Simulation summary

Within harmonic transition-state theory on optB88-vdW//rev-vdW-DF2, the ligand-elimination step WBr* + H* → W* + HBr* on W(110) (remark: the same calculation in rev-vdW-DF2 missed its lab check on barriers; a lower minimum lies just before the saddle) is found to have a log10 of the forward rate constant in s⁻¹ (200 °C, per site at unit coverages) of -13.6, a log10 of the forward rate constant in s⁻¹ (300 °C, per site at unit coverages) of -8.9 and a log10 of the forward rate constant in s⁻¹ (400 °C, per site at unit coverages) of -5.5.

Within HSE06 ΔSCF, an N atom (bonded to 3 Si at 1.70 to 1.79 Å; 3.3 Å from the defect's centre; 3.7 Å into the amorphous Si3N4 from the interface) at an N vacancy (charge 0; spin moment 1 μB; 5.8 Å into the amorphous Si3N4 from the interface) in a stack of SiO<sub>2</sub> with an underlying Si<sub>3</sub>N<sub>4</sub> layer (remark: atoms' shifts narrowly missed their lab check; one small model of the interface; the mean of any spin-split line; atoms move off their sites) is found to have a core-level N 1s binding-energy shift (relative to the same atom without the defect) of -0.27 eV.

the transition state for the oxidative addition reaction PtCl₂(CO)₂ + H₂ → PtH₂Cl₂(CO)₂ in the gas phase (reaction path with spin multiplicity 1) was studied in ωB97X-D3(BJ), where its H-H distance (breaking bond) equals 0.99 Å, its H-H Mayer bond order (breaking bond) equals 0.53, its Pt-H distance (forming bond) equals 1.68 Å and its Pt-H Mayer bond order (forming bond) equals 0.44.

Within r2SCAN, cadmium impurity at the CSL Σ9 (221)[1-10] symmetric tilt boundary in fcc aluminum (solute coverage of one atom per 0.96 nm²) (remark: only its sign was checked against measurements) is found to have a Rice-Wang change in the work of separation per solute atom (negative if embrittling) (solute at its most stable site on either fracture surface) of -0.59 eV and a change in the work of separation per area (solute at its most stable site on either fracture surface) of -0.10 J/m².

polar orthorhombic (Pca21) Hf0.5Zr0.5O2 with Gd on 6.25% of the cation sites and Ta on 6.25% of the cation sites (stress-free, one quasi-random Hf14Zr14Gd2Ta2O64 cell, uniform polarization reversal with oxygen crossing the cation planes, through Pbcm) was studied in r2SCAN+rVV10, where its mean travel of the anions relative to the cations equals 0.696 Å and its effective charge of an anion over its travel equals -2.03 e.

An O atom (neighbours Ga at 1.91 Å (which has 4 O), Zn at 1.95 Å (4 O), In at 2.17 Å (5 O)) in underdense amorphous InGaZnO<sub>4</sub> of density 5.24 g/cm³ (pristine structure from quench run 1, 1 eV line broadening, absolute energy scale set by the measured peak of ZnO) was studied in r2SCAN with a full core hole (remark: not checked against measurements; a learned potential made the glass), where its peak cross-section of the O K-edge absorption (1st of 3 peaks) equals 1.13 Mb, its peak cross-section of the O K-edge absorption (2nd of 3 peaks) equals 0.68 Mb and its peak cross-section of the O K-edge absorption (3rd of 3 peaks) equals 0.57 Mb.

Within PBEsol ΔSCF on r2SCAN+rVV10 geometries, a surface Al atom (bonded to 2 F and 3 O, and to O of the adsorbate; 0.8 Å below the adsorbate-free surface's top heavy atom; one of 2 alike) beside reacted atomic O (turned into FO (with F from the slab, on Al)) on fluorinated α-Al2O3(0001), with 15.3 bridging F per nm² (coverage 0.73 per nm²) (remark: its lab check passed, but had no case like this; other products may be lower) is found to have a core-level Al 2p3/2 binding-energy shift (relative to the substrate's own line) of 0.17 eV.

Within PBEsol on HSE06 geometries, substitutional C on the Si site neighboring substitutional P on the Si site in α-quartz SiO<sub>2</sub> (charge 0, spin 1/2, about C1 symmetry, nucleus: Si with 4 O at 1.61 to 1.63 Å, 2.7 Å from the atom with the most spin) (remark: this charge is never the stable one; the isotropic part lacks core polarization) is found to have an isotropic ²⁹Si hyperfine coupling a of -5.37 MHz and an axial ²⁹Si hyperfine coupling b (A∥ = a + 2b) of -1.56 MHz.

Within r2SCAN+rVV10, monoclinic (P21/c) HfO2 with Gd on 3.12% of the cation sites and Nb on 3.12% of the cation sites (stress-free, one quasi-random Hf30GdNbO64 cell) (remark: not checked against measurements) is found to have a mean optical permittivity of 4.64.

Within transition-state theory on r2SCAN+rVV10, the reaction Ru(tmm)(CO)3 → Ru(tmm)(CO)2* + CO* (Ru(tmm)(CO)3 = tricarbonyl(trimethylenemethane)ruthenium) at a full inhibitor layer of butylphosphonic acid (bound by BuPO3H2 → PC4H10O3* + H*; 3.8 per nm²), less one molecule per cell, on bare C54-TiSi2(001) (1.57 nm² cell, gas at 10 Pa) (remark: not checked against measurements; a surface atom is drawn up, over an unknown barrier; from a constrained structure, not a true saddle; the product can fall back, so it assumes a further step that takes 1 s; the slab has a lower form; with estimated vibrations) is found to have a log10 of the net rate per site in s⁻¹, ignoring competing reactions (150 °C) of -16.2, a log10 of the net rate per site in s⁻¹, ignoring competing reactions (250 °C) of -16.0 and a log10 of the net rate per site in s⁻¹, ignoring competing reactions (350 °C) of -15.9.

the gas-phase ion-pair formation e⁻ + HfMe(OMe) → HfMe⁺ + OCH3⁻ + e⁻ was studied in CCSD(T)//ωB97X-D3(BJ) (remark: not checked against measurements), where its thermochemical threshold energy at 0 K equals 10.22 eV.

the Ru(CH₃)F₄* + H* -> RuF₄* + CH₄* step on the Al-terminated RuAl(100) slab was studied in optB88-vdW//rev-vdW-DF2 (remark: this method puts whole depositions too far uphill), where its reaction energy (each species adsorbed separately) equals -0.25 eV.

Within CCSD(T)//ωB97X-D3(BJ), the gas-phase dissociative ionization e⁻ + ZnMe(nBu) → ZnMe + nBu⁺ (rearranged) + 2 e⁻ (remark: not checked against measurements) is found to have a thermochemical threshold energy at 0 K of 10.22 eV.

Within B2GP-PLYP-D3(BJ)//ωB97X-D3(BJ), the gas-phase dissociative ionization e⁻ + MoCl5(NHMe2) → MoCl4(NHMe2)⁺ + Cl + 2 e⁻ (remark: not checked against measurements) is found to have a thermochemical threshold energy at 0 K of 9.92 eV.

an adlayer of Cp on Si-terminated hexagonal MoSi2(10-11) (1.07 nm² cell) was studied in optB88-vdW//rev-vdW-DF2 (remark: not checked against measurements; the surface itself rearranges), where its mean formation energy per adsorbate (4.7 per nm², against CH4(g) and H2(g)) equals 5.81 eV.

The reaction Ru(tmm)(CO)3 → Ru(tmm)(CO)2* + CO* (Ru(tmm)(CO)3 = tricarbonyl(trimethylenemethane)ruthenium) at a full inhibitor layer of trimethoxy(propyl)silane (bound by Si(nPr)(OMe)3 → SiC5H13O2* + CH3O*; 1.7 per nm²), less one molecule per cell, on clean TiN(100) surface (10 Pa gas pressure, 1.78 nm² cell) was studied in transition-state theory on r2SCAN+rVV10 (remark: not checked against measurements; the product can fall back, so it assumes a further step that takes 1 s; with estimated vibrations), where its log10 of the net rate per site in s⁻¹, ignoring competing reactions (150 °C) equals -6.9, its log10 of the net rate per site in s⁻¹, ignoring competing reactions (250 °C) equals -5.2 and its log10 of the net rate per site in s⁻¹, ignoring competing reactions (350 °C) equals -5.5.